## substitutional N at the O site in amorphous InGaZnO4, at an O site originally bonded to In at 2.05 Å, In at 2.06 Å, In at 2.12 Å
DFT-HSE06 results
remark: a learned potential made the glass; not checked against measurements, and a related check on crystals missed; the RPA puts such levels lower in energy; one site in one model; includes a lasting rearrangement of the glass
(-/+) transition level below the conduction band: 0.89 eV

## Si(001)-(2×1) with all other surface sites capped by H, reaction SnH4(g) → SnH3* + H* (dissociative adsorption) at the two atoms of one dimer (bare Si and bare Si), 2.36 nm² cell
transition-state theory on r2SCAN+rVV10 results
remark: this method missed its lab check on barriers; a lower path may exist
log10 of the reaction rate per free site in s⁻¹ from the gas at 1 Torr and 1000 °C: 4.3

## isolated system of one neutral nitrogen atom and one neutral selenium atom, lowest electronic state found, relative to the separate atoms
scalar-relativistic LDA results
remark: not checked against measurements
interaction energy at a separation of 0.125 Å: 11194.7 eV
interaction energy at a separation of 0.15 Å: 8053.8 eV
interaction energy at a separation of 0.2 Å: 4604.1 eV
interaction energy at a separation of 0.25 Å: 2929.9 eV
interaction energy at a separation of 0.3 Å: 1991.6 eV
interaction energy at a separation of 0.35 Å: 1361.6 eV

## gas-phase ligand exchange RhCp(CO)2 + AlCl3 → RhCl(CO)2 + AlCpCl2
ωB97X-D3(BJ) results
ΔS_r(T = 298 K, P = 1 bar): 25.7 J/(mol K)
ΔZPE of reaction: -0.8 kJ/mol

## unsupported (101) slab of rutile TiO2 (space group P42/mnm) containing 6 cation layers, 2×1 cell, with 3 H2O taken up on each face per 50 Å² cell
r2SCAN+rVV10 results
remark: not checked against measurements; sensitive to the arrangement of H
average net cation charge from Bader analysis in cation layer 1, counted from the termination with the higher vacuum level: 2.34 e
average net cation charge from Bader analysis in cation layer 2, counted from the termination with the higher vacuum level: 2.36 e
average net cation charge from Bader analysis in cation layer 3, counted from the termination with the higher vacuum level: 2.36 e
average net cation charge from Bader analysis in cation layer 4, counted from the termination with the higher vacuum level: 2.37 e
average net cation charge from Bader analysis in cation layer 5, counted from the termination with the higher vacuum level: 2.36 e
average net cation charge from Bader analysis in cation layer 6, counted from the termination with the higher vacuum level: 2.34 e

## zincblende GaN with 25% B cation substitution, stress-free, one quasi-random Ga36B12N48 cell
DFT-PBEsol results
remark: not checked against measurements
total energy relative to the wurtzite structure: 12.3 meV per formula unit

## formation of Ir(CH3C(O)CC(CH3)O)(acac)2* + H* from Ir(acac)3* on Ir(111), acac: acetylacetonate
RPBE//rev-vdW-DF2 results
remark: this method puts whole depositions too far uphill
reaction energy with each species adsorbed separately: 0.07 eV

## gas-phase reaction Ir(Me-amd)(chd) + H2 → IrH(chd) + HMe-amd, Me-amd: N,N'-dimethylacetamidinato, chd: 1,3-cyclohexadiene
ωB97M(2)//PBE0-D3(BJ) results
remark: not checked against measurements
298 K reaction enthalpy: 156.9 kJ/mol